First-principles data

Vacancy-assisted diffusion of substitutional germanium on titanium sites in α-titanium (path: the lowest for long-range travel within one plane) was studied in DFT-PBEsol (remark: a rival form or path lies close; this method missed its lab check), where its pressure derivative of the migration barrier, dE_m/dP equals 2.8 Å3, its strain derivative of the migration barrier for biaxial strain in the (001) plane (tensile positive) equals -78 meV/%, its min. dE_m/dε over orientations (uniaxial stress ∥ [100], tensile ε > 0) equals -63 meV/% and its maximum strain derivative of the migration barrier over orientations, uniaxial stress along [100] (tensile strain positive) equals 58 meV/%.

A Pd$_{i}$ center in A-type lanthanum oxide (chemical potentials referenced to the elemental phases) was studied in rev-vdW-DF2 with HSE06 band edges (remark: a lower state may be missing; not checked against measurements), where its ΔH$_{f}$ (E$_{F}$ = E$_{VBM}$ + E$_{g}$/2) equals 3.47 eV and its stable charge state q at midgap E$_{F}$ equals 0.00 e.

Y-doped polar orthorhombic ZrO$_{2}$ (Pca2₁) with Y on 6.25% of cation sites and charge-compensating vacancies on 1.56% of O sites (in-plane lattice fixed to the polar phase's (111) plane at -3% biaxial strain, most stable orientation of this phase, one Zr$_{30}$Y$_{2}$O$_{63}$ special quasirandom structure) was studied in DFT-PBEsol (remark: not checked against measurements), where its theoretical band gap (counting any defect levels) equals 3.3 eV.

H adsorbed on free-standing single-layer 2H-WTe$_{2}$ was studied in rev-vdW-DF2 (remark: the same atoms are lower as another defect; such values missed their lab check), where its (0/1+) thermodynamic transition level above the valence band edge equals 0.65 eV, its (0/1+) thermodynamic transition level below the conduction band edge equals 0.44 eV, its (+1/0) charge transition level relative to the vacuum level equals -4.24 eV, its (1-/0) thermodynamic transition level above the valence band edge equals 1.02 eV, its (1-/0) thermodynamic transition level below the conduction band edge equals 0.08 eV and its (0/-1) charge transition level relative to the vacuum level equals -3.88 eV.

Within RPBE on rescaled rev-vdW-DF2 geometries, Ru_Mo in MoSi$_{2}$(10-11) (hexagonal, Si termination, site depth 1.7 Å) (remark: the same calculation in rev-vdW-DF2 missed its lab check on pure metals) is found to have an E$_{sub}$ (Ru replacing Mo, solid Ru and Mo as references) of -0.09 eV and a segregation energy ΔE$_{seg}$ referenced to a like site 4.6 Å beneath the surface (negative values favour this site) of -0.24 eV.

Within PBE0-D3(BJ)//ωB97X-D3(BJ), the gas-phase dissociative ionization e⁻ + HfF4(py) → HfF4 + pyridine⁺ + 2 e⁻ (py: pyridine) (remark: not checked against measurements) is found to have a thermodynamic threshold (T = 0 K) of 10.02 eV.

a polar Pca2_1 Hf$_{0.5}$Zr$_{0.5}$O$_{2}$(001) slab between the (0001) faces of two zirconium electrodes shorted together (thickness: 8 cation planes, alloy: ordered, electrodes: hcp Zr strained to the film, model: abrupt single-domain, P reference: cubic fluorite) was studied in r2SCAN+rVV10 (remark: not checked against measurements), where its avg. out-of-plane polar cation–anion offset (bulk) equals 0.29 angstrom.

Within HSE06 on r2SCAN geometries, an O atom (bonded to 2 In and 1 Ga; to 3 In and 1 Ga without the defect; 3.74 Å from the defect) at interstitial H (charge -1; as H on metal; nearest metals In at 1.8 Å, In at 2.7 Å, In at 2.7 Å, In at 3.1 Å and In at 3.1 Å) in amorphous InGaZnO_x (In/Ga/Zn molar ratio 10/1/1) (remark: such values missed their lab check; a learned potential made the glass; usually not the lowest form at this charge) is found to have a ¹⁷O C_Q of 4.38 MHz.

The reaction N-H* + Hf(NMe2)4 → N-Hf(NMe2)3* + HNMe2 (Hf(NMe2)4 = tetrakis(dimethylamido)hafnium) at a full inhibitor layer of HCOOH (bound by HCOOH + NH2* → CHO2* + NH3; 4.3 per nm²), less one molecule per cell, on a-Si$_{3}$N$_{4}$ surface bearing 4.3 NH$_{2}$ groups and 4.3 NH groups per nm² (1.16 nm² slab cell, gas phase at 10 Pa) was studied in transition-state theory on rev-vdW-DF2//r2SCAN+rVV10 (remark: not checked against measurements; an unconfirmed saddle; its edge-sharing tetrahedra may be unusually reactive; one patch of a glass that a learned potential made; the slab has a lower form; with estimated vibrations), where its Arrhenius E$_{a}$ of the reaction from the adsorbed state at 250 °C equals 0.79 eV, its log10 of the rate constant from the adsorbed state in s⁻¹ at 250 °C equals 5.5, its log10 of the reverse rate constant in s⁻¹ at 250 °C equals 8.2 and its base-10 logarithm of the reactive sticking coefficient, 250 °C equals -8.6.

C on Si's site next to interstitial H in 4H-SiC [P63mc] (4H polytype, charge 0, Cs symmetry, local vibrational mode: the 3rd highest of 5, a bend or wag of H across its bond to C) was studied in PBEsol at r2SCAN's lattice, where its harmonic wavenumber equals 973 1/cm.

Within rev-vdW-DF2//r2SCAN+rVV10, the reaction [CH3O]* + Hf(NMe2)4 → NMe2* + [CH3O]Hf(NMe2)3 (Hf(NMe2)4 = tetrakis(dimethylamido)hafnium) at a full inhibitor layer of trimethoxy(propyl)silane (bound by Si(nPr)(OMe)3 → SiC5H13O2* + CH3O*; 1.7 per nm²), less one molecule per cell, on clean TiN(100) (1.78 nm² of surface per supercell) (remark: not checked against measurements) is found to have a reaction energy from the separated reactants to the separated products of -0.05 eV.

Within harmonic transition-state theory on RPBE//rev-vdW-DF2, the reaction AlH$_{3}$* + ScCl$_{3}$* → AlH$_{3}$Cl* + ScCl$_{2}$* on the Al/Sc-terminated Al$_{3}$Sc(111) surface (remark: the saddle is only one stage's, and another may be higher; DFT didn't follow the whole path) is found to have a lg(k$_{f}$/s⁻¹) at 200 °C, site-normalised, unit coverages of 3.5, a lg(k$_{f}$/s⁻¹) at 300 °C, site-normalised, unit coverages of 5.3 and a lg(k$_{f}$/s⁻¹) at 400 °C, site-normalised, unit coverages of 6.6.

Within r2SCAN with a full core hole, an O atom (neighbours Ga at 1.77 Å (which has 4 O), Zn at 2.03 Å (4 O), In at 2.14 Å (5 O)) in low-density amorphous InGaZnO$_{4}$ (4.75 g/cm³) (undefected host, quenched structure no. 3, broadening width 1 eV, energies corrected to reproduce the experimental peak in ZnO) (remark: not checked against measurements; a learned potential made the glass) is found to have an O K-edge absorption cross section at the 1st of 3 peaks of 0.87 Mb, an oxygen K-edge photoabsorption cross section at peak 2 of 3 of 1.12 Mb and a maximum cross-section of the 3rd of 3 peaks in the O K-edge absorption spectrum of 0.46 Mb.

Within r2SCAN+rVV10//rev-vdW-DF2, the surface reaction Ni(cyclo[CCHCHCHCH])(ads) → Ni(ads) + cyclo[CCHCHCHCH](ads) on NiSi$_{2}$(111) (Si termination) (remark: this method puts whole depositions too far uphill) is found to have a Δ$_{r}$E for separately adsorbed species of 0.27 eV.

Within ωB97M-V//ωB97X-D3(BJ), the gas-phase dissociation ZrCpBr2⁻ → ZrBr2⁻ + Cp (remark: not checked against measurements; a ground state's spin is unsure) is found to have an energy change on dissociation at 0 K of 4.29 eV.

Within binary-encounter-Bethe (BEB) theory on Hartree-Fock orbitals with an ωB97M-V threshold, gaseous CuF2 (name: copper difluoride) (remark: not checked against measurements; Hartree-Fock's electronic state may differ from DFT's) is found to have a maximum total electron-impact ionization cross section of 4.93 Å² and a position of the maximum in the electron ionisation cross-section of 126 eV.

Within RPBE//rev-vdW-DF2, the surface reaction TiI4* + H* → TiI3* + HI* on the Al-terminated Al3Ti(110) surface (remark: this method puts whole depositions too far uphill) is found to have a Δ$_{r}$E for separately adsorbed species of 1.06 eV.

Within PBEsol ΔSCF on r2SCAN geometries, a Hf atom (bonded to 6 O at 2.01 to 2.30 Å; 3.1 Å into the monoclinic HfO2(001) from the electrode's outer plane) in a stack of TaN(001)/m-HfO$_{2}$(001)/TaN(001) stack (remark: atoms' shifts narrowly missed their lab check; one small model of the interface; the stack has a lower, rebuilt form; a final state screened by an electron from the metal, up to 1 eV under the poorly screened one; the oxide's binding energies are probably too high) is found to have a ΔE$_{B}$(Hf 4f) relative to HfF$_{4}$ vapor (solid referred to the Fermi level, vapor to the vacuum level) of -8.36 eV.

Within DFT-r2SCAN, a Si dangling bond (backed by two Si and one O) with P in place of the Si near the interface of Al2O3 on Si(001) (0.6 Å into the Si from interface 1, the upper (001) face of Si against Al2O3) (remark: one site in one model; not checked against measurements) is found to have a passivation reaction energy (negative if exothermic) exchanging atoms with black P and Si (Fermi level at mid-gap of Si) of -0.38 eV.

The reaction Zn(CH3)2(g) → ZnCH3* + CH3* (dissociative adsorption) at the two atoms of one dimer (bare As and bare As) on bare GaAs(001)-c(4×4) (β structure) (middle dimer in its block, cell area 1.28 nm²) was studied in r2SCAN+rVV10 (remark: not checked against measurements; other bonds change too), where its energy of the product relative to the separated reactants equals -1.15 eV.

A Ni$_{Si}$ center in ordered Ge$_{0.25}$Si$_{0.75}$ [P-4m2] (at the 1c position of the ordered alloy, a site surrounded by 4 Si at 2.36 Å on average, with chemical potentials set to their elemental values) was studied in r2SCAN with HSE06 band edges (remark: not checked against measurements), where its ΔH$_{f}$ (E$_{F}$ = E$_{VBM}$ + E$_{g}$/2) equals 1.68 eV and its stable charge state q at midgap E$_{F}$ equals 0.00 e.

The reaction N-H* + HfCl4 → N-HfCl3* + HCl (first ligand exchange) on Si(100)-(2×1) with 0.5 ML NH$_{2}$ and 0.5 ML H, one of each per dimer, every NH$_{2}$ on the same side of the dimer row (slab model with a 1.18 nm² lateral cell) was studied in HSE06-D3(BJ)//r2SCAN+rVV10 (remark: not checked against measurements), where its E$_{ads}$ before reaction (negative = bound) equals -1.98 eV, its reaction energy from separated reactants to separated products equals 0.28 eV, its reaction energy at the most stable site found, from separated reactants to separated products equals -0.28 eV, its reaction energy excluding product desorption (separated reactants to adsorbed products) equals -0.91 eV and its product desorption energy equals 1.19 eV.

Within rev-vdW-DF2//r2SCAN+rVV10, the reaction Al(CH3)3(g) → Al(CH3)2* + CH3* (dissociative adsorption; Al(CH3)2 goes to the Ga rest atom and CH3 to the Ga adatom) at an adatom and the nearest rest atom (bare Ga and bare Ga) on clean GaN(0001) with a 2×2 Ga-adatom reconstruction (slab model with a 1.05 nm² lateral cell) (remark: r2SCAN+rVV10 missed its lab check on barriers; a higher saddle may lie on the way; the saddle covers only a later part of the step) is found to have a reaction barrier referenced to the starting point of the path of -0.02 eV, an apparent barrier referenced to separated reactants of -1.46 eV, a reverse barrier of 0.27 eV and a maximum uphill energy along the reaction pathway, from any state to any later one of 0.00 eV.

MoH2Cp2 adsorbed on Mo(110) precovered with 11.4 H per nm² (1.75 nm² cell) was studied in rev-vdW-DF2 (remark: this method missed its lab check on clean surfaces; an adsorbed state may be short-lived), where its ΔE$_{ads}$ (negative for stable adsorption) equals -3.41 eV.

Within PBEsol on HSE06 geometries, a V$_{Zn}$ center in B4 zinc oxide (charge +1, spin 3/2, about C3v symmetry, nucleus: Zn with 4 O at 1.96 to 1.98 Å, 4.84 Å from the atom with the most spin, mean of 6 alike) is found to have a net spin within the atom's Voronoi cell of 0.005 electrons.

the reaction FeI$_{3}$(g) + e⁻ → FeI$_{2}$(g) + I⁻(g) was studied in B2GP-PLYP-D3(BJ)//ωB97X-D3(BJ) (remark: not checked against measurements), where its thermodynamic threshold (T = 0 K) equals -1.70 eV.

a vacant Si site near the SiO$_{2}$/4H-SiC interface, SiO$_{2}$ on both polar faces (at a depth of 3.2 Å in 4H-SiC, measured from interface 1 between its Si face (0001) and SiO$_{2}$) was studied in DFT-r2SCAN (remark: one site in one model; the same calculation in HSE06 missed its lab check), where its ε(-1/-2) − E$_{VBM}$, 4H-SiC equals 1.72 eV and its ε(-2/-3) − E$_{VBM}$, 4H-SiC equals 2.39 eV.

Within rev-vdW-DF2//r2SCAN+rVV10, SiH$_{3}$(OH) adsorbed on α-cristobalite SiO$_{2}$(101) with 4.9 × 10¹⁴ single silanols per cm² (molecularly adsorbed at 0.61 per nm²) (remark: the same calculation in r2SCAN+rVV10 missed its lab check) is found to have a binding energy to the surface (negative if bound) of -0.69 eV.

The reaction Mg-O + HF → Mg-F + H-O of one molecule with one Mg-O bond in glassy MgSiO$_{3}$ (at one 2.02 Å bond picked for a low product, with the attacked Mg bonded to 5 O, and the leaving O to 1 Si and 2 Mg at angles of 91° and 137° to the bond) was studied in PBE0-D3(BJ) on r2SCAN+rVV10 geometries (remark: not checked against measurements; a learned potential made the glass; other bonds change too; the search is unsure in glasses with a metal; counted from a lower form of the glass), where its encounter complex energy relative to the infinitely separated molecule and glass equals -1.04 eV.

Within r2SCAN+rVV10, the AbbA BccB stacking configuration of a parallel GaS bilayer (site letters run upward, cations lowercase and anions uppercase, doped between two symmetric gate electrodes, Fermi statistics at 300 K, nuclei fixed) (remark: not checked against measurements; rough if the carriers fill a light pocket) is found to have a height of the Fermi level above the top of the valence band at 3×10¹³ holes per square centimeter of 29 meV, a height of the Fermi level above the top of the valence band at 1×10¹³ holes per square centimeter of 62 meV, a height of the Fermi level above the top of the valence band at 0.3×10¹³ holes per square centimeter of 95 meV, an electron chemical potential referenced to the conduction band minimum (CBM) at n$_{2D}$ = 0.3×10¹³ cm⁻² of -60 meV, an electron chemical potential referenced to the conduction band minimum (CBM) at n$_{2D}$ = 1×10¹³ cm⁻² of -24 meV and an electron chemical potential referenced to the conduction band minimum (CBM) at n$_{2D}$ = 3×10¹³ cm⁻² of 17 meV.

Within DFT-r2SCAN, one additional N atom incorporated in an amorphous TaN matrix (in one cell, at the most stable site, with nearby atoms Ta 2.14, Ta 2.18, Ta 2.18, Ta 2.21, Ta 2.22, Ta 2.39 Å away) (remark: a learned potential made the glass) is found to have a vibrational frequency ν$_{min}$ of N (lowest of 3 modes, fixed host) of 452 1/cm, a middle of the three N normal-mode frequencies in a rigid host of 568 1/cm and a N vibrational frequency (frozen host, highest of three modes) of 598 1/cm.

Within ωB97M-V//ωB97X-D3(BJ), the gas-phase dissociation Hnacnac⁺ → CH3NHC(CH2)CHC(CH3)NCH3 + H⁺ (parent molecule: N,N'-dimethyl-2,4-pentanediimine (enamine)) (remark: not checked against measurements) is found to have an energy change on dissociation at 0 K of 10.33 eV.